First-principles data

Within harmonic transition-state theory on rev-vdW-DF2, the reaction cyclo[C(CH3)(O)CHCHCHCH]* → CH3C(O)CHCHCHCH* on Ru(0001) (remark: this method missed its lab check on barriers) is found to have a base-10 logarithm of the forward reaction rate constant in s⁻¹ at 200 °C of 6.8, a base-10 logarithm of the forward reaction rate constant in s⁻¹ at 300 °C of 7.9, a base-10 logarithm of the forward reaction rate constant in s⁻¹ at 400 °C of 8.7 and a log10(k_−1/s⁻¹), reverse step, T = 300 °C of 2.0.
Within harmonic transition-state theory on RPBE//rev-vdW-DF2, CH3N(CH)CH2(a) → CH3NCH(a) + CH2(a) on the copper (111) surface is found to have a base-10 logarithm of the forward reaction rate constant in s⁻¹ at 200 °C of -2.1, a base-10 logarithm of the forward reaction rate constant in s⁻¹ at 300 °C of 0.6, a base-10 logarithm of the forward reaction rate constant in s⁻¹ at 400 °C of 2.5 and a common logarithm of the rate constant of the back reaction in s⁻¹ per site, at 300 °C and unit coverages of 4.1.
Within harmonic transition-state theory on r²SCAN+rVV10//rev-vdW-DF2, the conversion of adsorbed cyclopentadiene to surface-bound cyclopentadienyl and atomic hydrogen on the Al/Ir-terminated (110) face of IrAl (remark: the same calculation in rev-vdW-DF2 missed its lab check on barriers) is found to have a base-10 logarithm of the forward reaction rate constant in s⁻¹ at 200 °C of 3.4, a base-10 logarithm of the forward reaction rate constant in s⁻¹ at 300 °C of 5.1, a base-10 logarithm of the forward reaction rate constant in s⁻¹ at 400 °C of 6.4, a common logarithm of the rate constant of the back reaction in s⁻¹ per site, at 300 °C and unit coverages of 4.9 and a log10 of the reactive sticking coefficient at 300 °C of 0.0.
Within harmonic transition-state theory on r²SCAN+rVV10//rev-vdW-DF2, the reaction CH3CH2CHC* → CH3CHCHC* + H* on Al-terminated θ-CuAl2(001) (remark: the same calculation in rev-vdW-DF2 missed its lab check on barriers) is found to have a base-10 logarithm of the forward reaction rate constant in s⁻¹ at 200 °C of 2.8, a base-10 logarithm of the forward reaction rate constant in s⁻¹ at 300 °C of 4.5, a base-10 logarithm of the forward reaction rate constant in s⁻¹ at 400 °C of 5.8 and a common logarithm of the rate constant of the back reaction in s⁻¹ per site, at 300 °C and unit coverages of 6.8.